DFT results

ordered Si0.5Sn0.5 (P3m1) | DFT (r2SCAN) (remark: doubtful: it includes the strain energy of another functional's geometry) | formation energy: 0.20 eV/atom
AgNiSn (I4/mmm) | DFT-PBE (remark: doubtful: it includes the strain energy of another functional's geometry) | formation energy: 0.00 eV/atom
Nb2O5 (P2/m) | SevenNet-0 (machine-learned potential) | formation energy: -2.55 eV/atom; vs experiment: formation enthalpy = -454 kcal/mol (high-temperature form, 298 K)
ZnSnO2 (I4mm) | DFT-PBE | formation energy: -1.29 eV/atom
HfSi3O8 (C222) | SevenNet-l3i5 (machine-learned potential) | formation energy: -2.66 eV/atom
Sr2TiSnO6 (I4/m) | DFT-PBE | formation energy: -2.68 eV/atom
Ba2HgTeO6 (Fm-3m) | DFT-PBE (remark: doubtful: it includes the strain energy of another functional's geometry) | formation energy: -1.63 eV/atom
Sc5InN6 (C2/m) | PET-MAD-S 1.6+D3(BJ) (machine-learned potential) | formation energy: -1.92 eV/atom
defect chalcopyrite zinc gallium selenide (I-4) | PET-OMAD-S (machine-learned potential) | formation energy: -0.62 eV/atom
ordered Mo0.5W0.5S1.5Te0.5 (P3m1) | PBE+D3(BJ) | formation energy: -0.72 eV/atom
SnGeTe2 (P4mm) | rev-vdW-DF2 | formation energy: 0.03 eV/atom
ordered PbS0.75Te0.25 (Cc), P1 chemical order, 42% hetero-pairs | DFT (LDA) (remark: doubtful: it includes the strain energy of another functional's geometry) | formation energy: -0.49 eV/atom